Within DD-PBE0 on HSE06 geometries, the Zr(Al)–Zr(Al) pair in AlN (aluminium nitride) (charge -1, spin 1/2, about Cs symmetry, nucleus: N with 3 Al at 1.87 to 1.88 Å and 2 Zr at 2.17 to 2.62 Å, 2.62 Å from the atom with the most spin) is found to have an a_iso(¹⁴N) of -1.39 MHz, a ¹⁴N anisotropic hyperfine constant b (A∥ = a + 2b) of 1.50 MHz, an e²Qq/h (¹⁴N) of -1.04 MHz and a Voronoi spin population of the atom of 0.044 electrons. Within DLPNO-CCSD(T)/CBS//B3LYP-D4 plus ωB97M-V/SMD solvation, the aqueous reaction Si(NH₂)₃-NH₂ + OH⁻ (Si–N scission, SiN_x cluster model) (no additional explicit waters, 1 M etchant, associative pathway) (remark: this method missed its lab check; with so few waters the separated reactants lie too high, so the etchant seems too reactive) is found to have a reactant-complex free energy at 25 °C, referenced to the free reactants of 16.0 kJ/mol, a relative Gibbs energy of TS1 (Si-O formation, 25 °C, separated reactants taken as zero) of 55.2 kJ/mol, a ΔG of the adduct intermediate with respect to the separate reactants at 25 °C of 22.1 kJ/mol, a free-energy change from the separated reactants to the second transition state (Si–N bond scission accompanied by hydrogen transfer) at 25 °C of 76.5 kJ/mol and a G_rel of the product complex (25 °C, reference: infinitely separated reactants) of -48.5 kJ/mol.